Crystal; Symmetry; Method; Result
GaAlIn₂N₄; Pmm2; PBE+D3(BJ); "ρ_calc 6.140 g/cm^3; mean nearest-neighbour (NN) spacing 2.044 Å; a-axis length 3.562 Å; cell length b 4.701 Å; unit-cell parameter c 6.175 Å; ⟨dNN⟩ (In site, 3-fold coordination) 2.058 Å"
In2MoO6; P42/mnm; DFT (PBE); "ρ_calc 6.117 g/cm^3; mean nearest-neighbour (NN) spacing 1.984 Å; a-axis length 4.875 Å; unit-cell parameter c 9.630 Å; ⟨dNN⟩ (In site, 6-fold coordination) 2.186 Å"
VZrRuN₃; P6̄; DFT (PBEsol); "ρ_calc 7.559 g/cm^3; mean nearest-neighbour (NN) spacing 2.060 Å; a-axis length 5.094 Å; unit-cell parameter c 2.788 Å; ⟨dNN⟩ (V site, 6-fold coordination) 2.038 Å"
SnPtSe₄; P3̄m1; PBE+D3(BJ); "ρ_calc 7.725 g/cm^3; mean nearest-neighbour (NN) spacing 2.627 Å; a-axis length 3.805 Å; unit-cell parameter c 21.59 Å; ⟨dNN⟩ (Sn site, 6-fold coordination) 2.724 Å"